## gas-phase oxidative addition TaHCp2 + CH4 → TaH2(CH3)Cp2
ωB97M-V//ωB97X-D3(BJ) results
Eckart transmission coefficient at 100 °C for the highest-energy transition state of the singlet path: 1.8
Eckart transmission coefficient at 200 °C for the highest-energy transition state of the singlet path: 1.5
Eckart transmission coefficient at 300 °C for the highest-energy transition state of the singlet path: 1.3
Eckart transmission coefficient at 400 °C for the highest-energy transition state of the singlet path: 1.2

## vapor-phase ligand metathesis of PtF6 with TiCl4 giving PtClF5 and TiCl3F
ωB97M-V//ωB97X-D3(BJ) results
κ_Eck at 100 °C for the highest-lying TS: 1
κ_Eck at 200 °C for the highest-lying TS: 1
κ_Eck at 300 °C for the highest-lying TS: 1
κ_Eck at 400 °C for the highest-lying TS: 1

## gas-phase ligand exchange PtH2(CH3)Cp + SiH4 → PtH3Cp + SiH3CH3
ωB97M-V//ωB97X-D3(BJ) results
κ_Eck at 100 °C for the highest-lying TS: 1.1
κ_Eck at 200 °C for the highest-lying TS: 1
κ_Eck at 300 °C for the highest-lying TS: 1
κ_Eck at 400 °C for the highest-lying TS: 1

## gas-phase protolysis Mo((CH3)3CN)2(N(CH3)2)2 + N2H4 → Mo((CH3)3CN)2(N(CH3)2)(NH2NH) + HN(CH3)2
ωB97M-V//ωB97X-D3(BJ) results
κ_Eck at 100 °C for the highest-lying TS: 3.1
κ_Eck at 200 °C for the highest-lying TS: 2
κ_Eck at 300 °C for the highest-lying TS: 1.6
κ_Eck at 400 °C for the highest-lying TS: 1.4

## gas-phase oxidative addition Ru(Me-amd)2(CO) + SiH2Cl2 → Ru(Me-amd)2(SiH2Cl)Cl(CO), Me-amd: N,N'-dimethylacetamidinate
ωB97M-V//ωB97X-D3(BJ) results
κ_Eck at 100 °C for the highest-lying TS: 1
κ_Eck at 200 °C for the highest-lying TS: 1
κ_Eck at 300 °C for the highest-lying TS: 1
κ_Eck at 400 °C for the highest-lying TS: 1

## gas-phase redistribution reaction SiH2(OCH3)2 + SiH4 → 2 SiH3OCH3
ωB97M-V//ωB97X-D3(BJ) results
κ_Eck at 100 °C for the highest-lying TS: 1
κ_Eck at 200 °C for the highest-lying TS: 1
κ_Eck at 300 °C for the highest-lying TS: 1
κ_Eck at 400 °C for the highest-lying TS: 1

## the gas-phase abstraction Mo((CH3)3CN)2Cl2 + H → Mo(CH3C(CH2)(CH3)N)((CH3)3CN)Cl2 + H2
ωB97M-V//ωB97X-D3(BJ) results
κ_Eck at 100 °C for the highest-lying TS: 3.5
κ_Eck at 200 °C for the highest-lying TS: 2.1
κ_Eck at 300 °C for the highest-lying TS: 1.7
κ_Eck at 400 °C for the highest-lying TS: 1.5

## gas-phase ligand exchange PtH2(MeCp)(CH3) + AlH3 → PtH3(MeCp) + AlH2(CH3)
ωB97M-V//ωB97X-D3(BJ) results
κ_Eck at 100 °C for the highest-lying TS: 1.1
κ_Eck at 200 °C for the highest-lying TS: 1.1
κ_Eck at 300 °C for the highest-lying TS: 1
κ_Eck at 400 °C for the highest-lying TS: 1

## Ga(C2H5)I2 + HI → GaI3 + C2H6 (gas-phase protonolysis)
ωB97M-V//ωB97X-D3(BJ) results
κ_Eck at 100 °C for the highest-lying TS: 2.2
κ_Eck at 200 °C for the highest-lying TS: 1.6
κ_Eck at 300 °C for the highest-lying TS: 1.4
κ_Eck at 400 °C for the highest-lying TS: 1.2

## gas-phase protolysis MoO2(acac)2 + CH3CH(CH3)OH → MoO2(CH3CH(CH3)O)(acac) + Hacac, Hacac: acetylacetone (enol), acac: acetylacetonate
ωB97M-V//ωB97X-D3(BJ) results
κ_Eck at 100 °C for the highest-lying TS: 1
κ_Eck at 200 °C for the highest-lying TS: 1
κ_Eck at 300 °C for the highest-lying TS: 1
κ_Eck at 400 °C for the highest-lying TS: 1

## vapor-phase ligand metathesis of RuOF4 with TiCl4 giving RuOClF3 and TiCl3F
ωB97M-V//ωB97X-D3(BJ) results
κ_Eck at 100 °C for the highest-lying TS: 1
κ_Eck at 200 °C for the highest-lying TS: 1
κ_Eck at 300 °C for the highest-lying TS: 1
κ_Eck at 400 °C for the highest-lying TS: 1

## the gas-phase ligand exchange HfHF3 + SiH4 → HfH2F2 + SiH3F
ωB97M-V//ωB97X-D3(BJ) results
κ_Eck at 100 °C for the highest-lying TS: 1
κ_Eck at 200 °C for the highest-lying TS: 1
κ_Eck at 300 °C for the highest-lying TS: 1
κ_Eck at 400 °C for the highest-lying TS: 1

## the gas-phase protolysis SiH(N(CH3)2)3 + CH3SH → SiH(N(CH3)2)2(SCH3) + HN(CH3)2
ωB97M-V//ωB97X-D3(BJ) results
κ_Eck at 100 °C for the highest-lying TS: 1
κ_Eck at 200 °C for the highest-lying TS: 1
κ_Eck at 300 °C for the highest-lying TS: 1
κ_Eck at 400 °C for the highest-lying TS: 1

## the gas-phase ligand exchange SiH(N(CH3)2)3 + Zn(C2H5)2 → Si(CH2CH3)(N(CH3)2)3 + ZnH(C2H5)
ωB97M-V//ωB97X-D3(BJ) results
κ_Eck at 100 °C for the highest-lying TS: 1
κ_Eck at 200 °C for the highest-lying TS: 1
κ_Eck at 300 °C for the highest-lying TS: 1
κ_Eck at 400 °C for the highest-lying TS: 1

## TaFI4 + HF → TaF2I3 + HI (gas-phase protonolysis)
ωB97M-V//ωB97X-D3(BJ) results
κ_Eck at 100 °C for the highest-lying TS: 1.3
κ_Eck at 200 °C for the highest-lying TS: 1.2
κ_Eck at 300 °C for the highest-lying TS: 1.1
κ_Eck at 400 °C for the highest-lying TS: 1.1